Computed values

crystal & symmetry & case & method & result \\
\hline
Ba2DySbO6 & Fm-3m & - & DFT-PBEsol & near-Fermi-level density of states (DOS, window half-width ≈ 0.4 eV) 0.559 states/eV per atom; spin polarisation near the Fermi level -100 %; largest local magnetic moment (spin contribution) 4.820 μB \\
HfTaNb & P3m1 & neutral Nb-on-Ta antisite, 27-atom cell & DFT-PBEsol & near-Fermi-level density of states (DOS, window half-width ≈ 0.4 eV) 1.291 states/eV per atom \\